compound & symmetry & case & theory & remark & result \\
\hline
Cu6NbWTe8 & P-4m2, no. 115 & - & DFT-r2SCAN & - & density of states within about 0.4 eV of the Fermi level 0.557 states/eV per atom \\
CaV2O5 & P21/m, no. 11 & - & DFT (LDA) & - & largest spin moment on one atom 0.998 μB \\
La2PdGe2 & C2/m, no. 12 & neutral antisite palladium on the lanthanum sublattice (8-fold site), 30-atom host supercell, chemical potentials taken from the elemental phases & rev-vdW-DF2 & doubtful: it includes the strain energy of another functional's geometry & defect formation energy 1.84 eV \\
Sr2AuCu & P21/m, no. 11 & - & DFT-PBEsol & without LO-TO splitting & top optical phonon 142 cm⁻¹ \\
ordered Hf0.5Zr0.5TiGe & Fmm2, no. 42 & - & PBEsol+DMFT & - & largest lasting moment of a d shell in the paramagnet 0.311 μB; largest instantaneous moment of a d shell 1.664 μB; mass enhancement of the quasiparticles 1.256 \\
Cd2Ge2PAs3 & C2 & - & PET-OMat-S (machine-learned potential) & - & volume 25.5 Å³ per atom \\
Hf2Mo2C3 & P-1, no. 2 & neutral hafnium self-interstitial, 35-atom host supercell, chemical potentials taken from the elemental phases & DFT-PBEsol & - & defect formation energy 6.81 eV \\
RuPt7Al8 & Pm-3m, no. 221 & - & DFT-HSE06 & doubtful & density of states within about 0.4 eV of the Fermi level 0.289 states/eV per atom \\
Ba2Zr3O8 & C2/m & (110) surface, 11.5 Å film & DFT-PBEsol & - & surface energy 0.85 J/m² \\
YScAs(101) surface & P4/nmm, no. 129 & 14.4 Å thick & DFT-HSE06 & - & density of states within about 0.2 eV of the Fermi level 0.694 states/eV per atom \\
C15 NbCr2 & Fd-3m, no. 227 & aluminum atom occupying a niobium lattice site, on 1 of 8 sublattice sites & DFT (LDA) & - & density of states within about 0.4 eV of the Fermi level 0.943 states/eV per atom \\
Pt2Al3 & P-3m1, no. 164 & scandium atom occupying a platinum lattice site, on 1 of 18 sublattice sites & DFT-r2SCAN & - & lattice constant a 4.246 Å; lattice constant c 5.203 Å; mean distance from the doped site to its 11 nearest neighbours 2.824 Å; change in volume per atom 1.949 % \\
ordered Zr1.5Ti0.5CoGe & Pm, no. 6 & - & DFT-PBEsol & - & density of states within about 0.4 eV of the Fermi level 0.872 states/eV per atom \\
ordered In0.375Ga0.625P & Fmm2, no. 42 & germanium atom occupying a gallium lattice site (site 1 of 4), on 1 of 10 sublattice sites & DFT-HSE06 & - & calculated widest gap near the Fermi level 1.496 eV; calculated gap between filled and empty levels 0.000 eV \\
Hf3NbCN2 & I4mm, no. 107 & - & TM & - & density of states within about 0.4 eV of the Fermi level 0.417 states/eV per atom \\
InAu2Sb & Pm, no. 6 & neutral gold vacancy defect (next to 2 Au, 4 In and 2 Sb), cell size N_atoms = 32 & SOGGA & - & density of states within about 0.4 eV of the Fermi level 0.406 states/eV per atom \\
NiC4N2H8O4 & C2/m & sheet, 2 layers & vdW-DF2 & - & largest spin moment on one atom 1.563 μB \\
ScIrGa(10-10) surface & P-62m, no. 189 & 18.2 Å thick & DFT-r2SCAN & - & mean distance to the nearest neighbour 2.620 Å; distance between the film's outermost nuclei 16.48 Å; shortest distance between two atoms 2.529 Å \\
RhPd2Pt6 & Immm, no. 71 & - & DFT-PBEsol & - & volume 14.7 Å³ per atom \\
Cs2Ni3S4(110) surface & Fmmm, no. 69 & 5.0 Å thick & DFT-PBEsol & doubtful: the cells may differ in a second way, such as a distortion that only some of them made, so their differences needn't come from the stated change & electron affinity 2.89 eV \\
FePt2(001) surface & I41/amd, no. 141 & 5.7 Å thick & PBEsol+DMFT & - & largest lasting moment of a d shell in the paramagnet 2.961 μB; largest instantaneous moment of a d shell 3.075 μB \\
ordered PbCdS1.5Te0.5 & Pm, no. 6 & neutral antisite tellurium on the sulfur sublattice (site 2 of 3), cell size N_atoms = 32 & DFT-HSE06 & - & calculated widest gap near the Fermi level 1.449 eV; calculated gap between filled and empty levels 1.449 eV \\
ZrCuSn & P-6m2 & Pb substituting for Sn, 1 in 12 & DFT-PBEsol & - & substitution energy 0.93 eV \\
Y2Ir3Ga & P63/mmc, no. 194 & neutral yttrium vacancy defect, cell size N_atoms = 36 & DFT-HSE06 & - & density of states within about 0.4 eV of the Fermi level 0.522 states/eV per atom \\